(010) monoclinic Bi<sub>3</sub>AsS<sub>3</sub> surface in P2<sub>1</sub>/m, film thickness 10.3 Å by r2SCAN+D3(BJ) -> ionization potential (IP) 4.74 eV
(010) orthorhombic SrMg<sub>2</sub>O<sub>3</sub> surface in Immm, film thickness 8.3 Å by DFT-r2SCAN -> ionization potential (IP) 4.63 eV
(100) tetragonal Mg<sub>2</sub>HgZnS<sub>4</sub> surface in I-42m, film thickness 14.2 Å by HISS+SOC -> ionization potential (IP) 6.83 eV
(010) monoclinic Ga<sub>2</sub>S<sub>3</sub> surface in Cm, film thickness 7.3 Å by HSEsol (remark: doubtful: the cells may differ in a second way, such as a distortion that only some of them made, so their differences needn't come from the stated change) -> ionization potential (IP) 7.07 eV